First-principles data

CH2CH(ads) → C2H2(ads) + H(ads) on hexagonal MoSi2(10-11) (Si termination) by r2SCAN+rVV10//rev-vdW-DF2 (remark: the same calculation in rev-vdW-DF2 missed its lab check; the saddle has no imaginary mode on a rigid slab; the barrier may be too low, as DFT didn't follow the whole path) → forward activation barrier from the adsorbed reactant 0.91 eV
dissociation of adsorbed CH3CCHC(CH2)O into adsorbed CH3CCHCCH2 and O on the Ni/Si-terminated NiSi(111) surface by rev-vdW-DF2 (remark: this method missed its lab check) → forward activation barrier from the adsorbed reactant 1.13 eV
acetylacetonate dissociation into CH3CCHC(CH3)O and O on the Al/Ni-terminated (110) surface of NiAl, acac: acetylacetonate by r2SCAN+rVV10//rev-vdW-DF2 (remark: the same calculation in rev-vdW-DF2 missed its lab check) → forward activation barrier from the adsorbed reactant 0.52 eV
RuF* → Ru* + F* on Al-terminated RuAl(100) by rev-vdW-DF2 (remark: this method missed its lab check; an earlier saddle may be higher) → forward activation barrier from the adsorbed reactant 0.00 eV
elementary step AlHF* + * → AlH* + F* on Ru(0001) by RPBE//rev-vdW-DF2 → forward activation barrier from the adsorbed reactant 2.10 eV
SiHI2_ads → SiI2_ads + H_ads on silicon-terminated Mo3Si(110) by rev-vdW-DF2 (remark: this method missed its lab check) → forward activation barrier from the adsorbed reactant 0.62 eV
dissociation step *Al(CH3)Br → *AlBr + *CH3 on the (111) facet of Mo by optB88-vdW//rev-vdW-DF2 (remark: the same calculation in rev-vdW-DF2 missed its lab check) → forward activation barrier from the adsorbed reactant 0.37 eV
reaction MeCpH* → (MeCp)* + H* on Rh(111), MeCpH: 1-methylcyclopentadiene by optB88-vdW//rev-vdW-DF2 (remark: the same calculation in rev-vdW-DF2 missed its lab check) → forward activation barrier from the adsorbed reactant 0.42 eV, E_TS − E(gas-phase reactant) -1.87 eV
elementary step C2H6* + * → C2H5* + H* on Cu(111) by rev-vdW-DF2 (remark: this method missed its lab check) → forward activation barrier from the adsorbed reactant 1.45 eV, E_TS − E(gas-phase reactant) 1.24 eV
CH3CH2C* -> CH3CHC* + H* on IrSi(011) with Si termination, in the b < a < c setting by RPBE//rev-vdW-DF2 → forward activation barrier from the adsorbed reactant 1.20 eV
the reaction CH3CHCH* → CH3CHC* + H* on Co(0001) by r2SCAN+rVV10//rev-vdW-DF2 (remark: the same calculation in rev-vdW-DF2 missed its lab check) → forward activation barrier from the adsorbed reactant 0.41 eV
reaction Ti(cyclo[CCHCHCHCH])* → Ti* + cyclo[CCHCHCHCH]* on Si-terminated C49-TiSi2(021) (axes a < c < b) by r2SCAN+rVV10//rev-vdW-DF2 (remark: the same calculation in rev-vdW-DF2 missed its lab check) → forward activation barrier from the adsorbed reactant 2.40 eV
reaction MoH(NH2)Cp2* → Mo(NH2)Cp2* + H* on Mo/N-terminated β-Mo2N(001) by RPBE//rev-vdW-DF2 → forward activation barrier from the adsorbed reactant 0.49 eV
reaction Ir(cyclo[CH2CHCHCHCHCH])(MeCp)* → Ir(MeCp)* + cyclo[CH2CHCHCHCHCH]* on Ir(211) by RPBE//rev-vdW-DF2 (remark: a pose with a barely broken bond is lower; an earlier saddle may be higher; the top lies below the separated reactants or products) → forward activation barrier from the adsorbed reactant -0.06 eV
HCN_ads → CN_ads + H_ads on silicon-terminated Mo5Si3(110) by optB88-vdW//rev-vdW-DF2 (remark: the same calculation in rev-vdW-DF2 missed its lab check; a much lower path may exist) → forward activation barrier from the adsorbed reactant 1.02 eV, E_TS − E(gas-phase reactant) -0.54 eV
surface reaction HBr(ads) → Br(ads) + H(ads) on W(110) by RPBE//rev-vdW-DF2 (remark: the saddle is mainly another motion than the bond's breaking) → forward activation barrier from the adsorbed reactant 0.15 eV, E_TS − E(gas-phase reactant) 0.15 eV
dissociation of adsorbed C2H6 into 2 adsorbed CH3 on the Al-terminated Al3Ta(110) surface by optB88-vdW//rev-vdW-DF2 (remark: the same calculation in rev-vdW-DF2 missed its lab check) → forward activation barrier from the adsorbed reactant 2.59 eV, E_TS − E(gas-phase reactant) 2.33 eV
reaction AlH(hfac)* → Al(hfac)* + H* on Al-terminated θ-CuAl2(001), hfac: hexafluoroacetylacetonate by r2SCAN+rVV10//rev-vdW-DF2 (remark: the same calculation in rev-vdW-DF2 missed its lab check; the saddle has no imaginary mode on a rigid slab) → forward activation barrier from the adsorbed reactant 1.17 eV